Crystal & Space group & System & Method & Remark & Result \\
\hline
amorphous HfO2 with 6.7 OH per nm² & - & HfI4 adsorbed on a full inhibitor layer of bis(dimethylamino)dimethylsilane (bound by SiMe2(NMe2)2 + H* → SiC4H12N* + C2H7N; 1.7 per nm²), 1.19 nm² cell, gas at 10 Pa & transition-state theory on r2SCAN+rVV10 & not checked against measurements; one patch of a glass that a learned potential made; with estimated vibrations & log10(equilibrium coverage) of the molecularly adsorbed species at 250 °C, as a fraction of sites and with reactions neglected -9.1 \\
Ge–Ge scission by HF in aqueous media (germanium modeled as the Ge(GeH$_3$)F$_2$–GeH$_3$ cluster) & - & direct mechanism with no adduct intermediate, 3 additional explicit waters, etchant concentration 1 mol/L & LC-ωPBE-D3(BJ)/SMD//B3LYP-D4 & this method missed its lab check; ωB97M-V's barriers for Ge and SiGe are far above those from measured etch rates & effective activation Gibbs energy at 25 °C (maximum rise above the lowest preceding minimum, reactants included) 162.7 kJ/mol; log10 of the reaction rate per bond in 1/s from the Eyring equation at 25 °C with 1 M etchant -15.7 \\
single Cu atom adsorbed on a pseudomorphic Mo bilayer on W(110) & - & - & r2SCAN+rVV10 & this method missed its lab check on metal adatoms; the added element's arrangement is assumed & energy change on adsorbing an isolated atom on the surface (negative if bound) -3.686 eV \\
Ga$_2$O$_3$ in the amorphous phase & - & Ga atom (bonded to 4 O; 3.84 Å from the defect) at interstitial H (charge +1; as a hydroxyl; nearest metals Ga at 2.3 Å, Ga at 2.6 Å, Ga at 2.7 Å, Ga at 2.8 Å and Ga at 2.9 Å) & LAK on r2SCAN geometries & such values missed their lab check; a learned potential made the glass; includes a lasting rearrangement of the glass & ⁷¹Ga C_Q -21.2 MHz \\
clean Ge/Si(001)-(2×1) surface with three Ge layers on top & - & reaction Si2H6(g) → Si2H5* + H* (dissociative adsorption) at the two atoms of one dimer (bare Ge and bare Ge), 2.36 nm² simulation cell & r2SCAN+rVV10 & - & ZPE(TS) − ZPE(adsorbed state) -0.04 eV; zero-point vibrational contribution to the energy of the activated complex, relative to the separated reactants -0.03 eV; ZPE correction to the adsorption energy of the unreacted adsorbed state 0.01 eV; ZPE correction to the reaction energy, separated reactants → product 0.01 eV \\
substitutional Hf_Zr defect at the (010) 180° domain wall of Pca2_1 Hf$_{0.5}$Zr$_{0.5}$O$_2$ & - & tetragonal distortion in antiphase across a Pbca-like boundary, polar layers not offset, cation planes alternating along the c axis, net charge 0, defect at nonpolar parent coordinates (0.5, 0, 0.5), 53 Å² of boundary per defect, boundary motion with O traversing the cation plane & r2SCAN+rVV10 & not checked against measurements & energy barrier for the DW to step through the point defect, easy direction of motion 0.789 eV; barrier to the wall stepping through the defect in the less favourable direction 0.796 eV; ΔE$_{barrier}$ for the DW to pass the defect, overall, easier direction 0.791 eV; E$_a$ for domain-wall motion past the defect (overall, hard direction) 0.796 eV; DW migration barrier, defect-free, same wall area 0.743 eV \\
CHNHCHC/Ni(111) adsorption system & - & - & rev-vdW-DF2 & this method missed its lab check & energy of formation from CH$_4$(g), NH$_3$(g) and H$_2$(g) 3.85 eV \\
gaseous AlMe2(CH2SiMe3) & - & name: dimethyl(trimethylsilylmethyl)aluminium & r2SCAN-D4//ωB97X-D3(BJ) & this method's mean absolute error is over its lab check's limit & vertical IE 8.56 eV \\
H-covered Si(001)-2×1 with unrebonded SB steps & - & reaction Cl(g) + H* → HCl(g) (abstraction by a radical) at a surface Si atom at a step's edge, 4.73 nm² cell & rev-vdW-DF2//r2SCAN+rVV10 & r2SCAN+rVV10 missed its lab check on barriers; a barrierless path may exist; other bonds change too & E$_{TS}$ − E(separated reactants) -1.02 eV; reverse barrier height with respect to the products in their adsorbed state 0.37 eV \\
gas-phase reaction Si(CH3)3(N(C(CH3)(NCH3))(CH3)) → Si(CH3)3(N(C(CH3)(N))(CH3)) + CH3 & - & - & r2SCAN-D4//PBE0-D3(BJ) & - & enthalpy change for the reaction at 298 K 289.1 kJ/mol \\
TiC & Fm-3m & Si migration by the vacancy mechanism, on Ti's site, paired with a vacancy of Ti & RPBE on r2SCAN geometries & the same calculation in r2SCAN missed its lab check; an upper bound; a lower path may be missing & activation energy for diffusion with a frozen-in vacancy concentration 3.80 eV \\
bixbyite In$_2$O$_3$ & Ia$\bar{3}$, cubic & Ru$_{In}$, at the 8a Wyckoff position with 6 O nearest neighbours, average distance 2.18 Å & DD-RSH-CAM & - & nearest-neighbour Ru–O distance, charge state +3 1.95 Å; Ru off-site displacement, q = +3 0.01 Å; nearest-neighbour Ru–O distance, charge state +2 1.96 Å; Ru off-site displacement, q = +2 0.00 Å; nearest-neighbour Ru–O distance, charge state +1 2.02 Å; Ru off-site displacement, q = +1 0.00 Å \\
zinc-blende InP & F-43m & Mg on In's site, charge -1 & r2SCAN meta-GGA & - & Mg–P distance to the 4 nearest P neighbors 2.53 Å; harmonic magnesium–phosphorus stretch constant for the 4 closest phosphorus atoms 4.2 eV/Å² \\
reaction Ti(N(CH3)2)2Cl2* + Al* → Ti(N(CH3)2)2Cl* + AlCl* on Al-terminated Al3Ti(110) & - & - & harmonic transition-state theory on optB88-vdW//rev-vdW-DF2 & the same calculation in rev-vdW-DF2 missed its lab check on barriers; a lower path, on which other bonds change too, may exist & base-10 logarithm of the per-site forward rate constant in s⁻¹ at 200 °C and unit coverages 2.9; base-10 logarithm of the per-site forward rate constant in s⁻¹ at 300 °C and unit coverages 4.7; base-10 logarithm of the per-site forward rate constant in s⁻¹ at 400 °C and unit coverages 6.0; log10 of the reverse rate coefficient in s⁻¹ per surface site at 300 °C, for unit coverages of the reacting species 1.4 \\
gaseous SiH3(OMe) & - & name: methoxysilane & ωB97M-V//ωB97X-D3(BJ) & - & O 2p character of the orbital vacated on vertical ionization 60 %; H 1s character of the orbital vacated on vertical ionization 31 %; C 2p character of the orbital vacated on vertical ionization 4 %; rms radius of the orbital vacated by ionization without geometry relaxation 1.6 Å \\
aqueous conversion of [Bi(C2H5O7P2)(OH)(H2O)4]⁻ (distorted pentagonal bipyramidal, singlet, ligand bound by 2 phosphoryl O, protonated at alcohol O and phosphoryl O) to [Bi(C2H4O7P2)(H2O)2]⁻ (square pyramidal, singlet, ligand bound by 1 alcohol O and 2 phosphoryl O, protonated at phosphoryl O) & - & balanced by liquid water; ligand, in any protonation state: 1-hydroxyethane-1,1-diphosphonate & PBE0-D3(BJ)/SMD//B3LYP-D4 with no outer waters & not checked against measurements & standard Gibbs free energy change at 25 °C -21.3 kJ/mol \\
an O vacancy with added F near the interface of amorphous Al2O3 on amorphous InGaZnO4 & - & 1.6 Å into the amorphous InGaZnO4 from interface 2 & r2SCAN meta-GGA & one site in one model; includes a wider rearrangement of the stack; a lower structure may be missing; not checked against measurements & binding energy relative to interstitial F 6.3 Å into amorphous InGaZnO$_4$, bound positive, Fermi level at the amorphous InGaZnO$_4$ valence band edge 0.49 eV; E$_{bind}$ (> 0 if bound) relative to interstitial F 6.3 Å into amorphous InGaZnO$_4$, E$_F$ at mid-gap (a-InGaZnO$_4$) 1.27 eV; F binding energy relative to interstitial F 6.3 Å into a-InGaZnO$_4$, positive if bound, E$_F$ at the CBM of a-InGaZnO$_4$ 1.27 eV \\
Co(tmeda)Cl adsorbed on Co/Si-terminated CoSi(100) precovered with 16.6 Si per nm² & - & 1.56 nm² cell, tmeda: tetramethylethylenediamine & rev-vdW-DF2 & this method missed its lab check on clean surfaces; an adsorbed state may be short-lived & energy of formation from Co(s), CH$_4$(g), NH$_3$(g), HCl(g) and H$_2$(g) 2.82 eV \\
In-Ga-O in the amorphous phase (In:Ga at. ratio 1:5) & - & O atom (neighbours Ga at 1.91 Å (which has 4 O), Ga at 1.92 Å (4 O), In at 2.12 Å (5 O); 1.93 Å from the defect) at an O vacancy (charge +1; the missing O was bonded to 1 In and 2 Ga; nearest metals Ga at 1.6 Å, Ga at 1.7 Å, In at 2.6 Å, Ga at 3.3 Å and In at 3.7 Å) & LAK on r2SCAN geometries & not checked against measurements; a learned potential made the glass; this form is never the stable one in HSE06 & ¹⁷O isotropic hyperfine coupling constant -81.6 MHz; principal ¹⁷O hyperfine coupling constant of smallest magnitude -72.4 MHz; intermediate-magnitude principal value of the ¹⁷O hyperfine tensor -72.5 MHz; ¹⁷O HFC tensor principal value of greatest magnitude -100 MHz \\
a-InGaZnO (In:Ga:Zn = 3:1:1) & - & In atom (bonded to 5 O and 1 H; to 6 O without the defect; 1.85 Å from the defect) at an O vacancy holding one H (charge -1; as H on metal; the missing O was bonded to 2 In and 2 Zn; nearest metals Ga at 1.6 Å, In at 1.6 Å, Zn at 2.1 Å, Ga at 3.2 Å and Zn at 3.4 Å) & HSE06 on r2SCAN geometries & such values missed their lab check, which had only other elements; a learned potential made the glass; it may ionize in a larger cell; metals trap two of the electrons, and in HSE06 such forms are almost never as stable as charge +1 & ¹¹⁵In NMR quadrupolar coupling parameter C_Q -142 MHz \\
attack by the O atom of aqueous NH$_2$OH on SiO$_2$ (modeled by the Si(OSiH$_3$)F$_2$-OSiH$_3$ cluster) with rupture of the Si–O bond & - & associative pathway, 3 additional explicit waters, etchant concentration 1 mol/L & r2SCAN-D4/SMD//B3LYP-D4 & this method missed its lab check & free energy of activation ΔG$_{act}$ (25 °C, max. rise from reactants or any prior minimum, even off-path) 46.0 kJ/mol; log10 of the reaction rate per bond in 1/s from the Eyring equation at 25 °C with 1 M etchant 4.7 \\
zinc blende Al0.67Sc0.33N with Ca on 8.33% of the cation sites and O on 8.33% of the anion sites & - & stress-free, one quasi-random Al28Sc16Ca4N44O4 cell & r2SCAN meta-GGA & not checked against measurements & a lattice parameter 4.599 Å \\
the reaction Rh(CH2CHCH2)(CO)2* → Rh(CO)2* + CH2CHCH2* on Rh(211) & - & - & harmonic transition-state theory on r2SCAN+rVV10//rev-vdW-DF2 & the same calculation in rev-vdW-DF2 missed its lab check on barriers; an earlier saddle may be higher; the slab's lower magnetic state isn't used & log10 k$_{fwd}$ (s⁻¹) at 200 °C 12.2; log10 k$_{fwd}$ (s⁻¹) at 300 °C 12.4; log10 k$_{fwd}$ (s⁻¹) at 400 °C 12.5; log10 of the reverse rate coefficient in s⁻¹ per surface site at 300 °C, for unit coverages of the reacting species 8.5; log10 of the reactive uptake coefficient per gas-surface collision at T = 300 °C 0.0 \\
Mo((CH3)3CN)2(CH3NCH2)(N(CH3)2) adsorbed on Si-terminated Mo3Si(110) & - & - & r2SCAN+rVV10//rev-vdW-DF2 & the same calculation in rev-vdW-DF2 missed its lab check & reaction energy to form it from solid molybdenum and gaseous CH$_4$, NH$_3$ and H$_2$ 9.14 eV \\